DFT results

[Boltzmann equation in r2SCAN+U] tetragonal NiBi2O6 in P42/mnm (remark: without scattering by spins): ratio of the best direction's lattice thermal conductivity to the worst's at 300 K by the Boltzmann equation in r2SCAN+U = 1.04, lattice thermal conductivity in its worst direction at 300 K by the Boltzmann equation in r2SCAN+U = 10.79 W/(m K), mean lattice thermal conductivity at 300 K by the Boltzmann equation in r2SCAN+U = 10.94 W/(m K), mean lattice thermal conductivity in r2SCAN+U at 300 K in grains of 20 nm = 3.9 W/(m K)
[Boltzmann equation in r2SCAN+U] monoclinic VHfO4 in C2/m (remark: without scattering by spins): ratio of the best direction's lattice thermal conductivity to the worst's at 300 K by the Boltzmann equation in r2SCAN+U = 1.77, lattice thermal conductivity in its worst direction at 300 K by the Boltzmann equation in r2SCAN+U = 5.55 W/(m K), mean lattice thermal conductivity at 300 K by the Boltzmann equation in r2SCAN+U = 7.47 W/(m K)